Task: estimate the PET-MAD-S 1.6 (machine-learned potential) result for CaPtSiGe2 (space group I4mm).
Answer: B0 87 GPa

Q: What does hybrid DFT (HSE06) give for Cu2SbTe3 (space group Cc)?
A: The D(E) averaged from about 0.4 eV below to about 0.4 eV above EF is 0.434 states/eV per atom.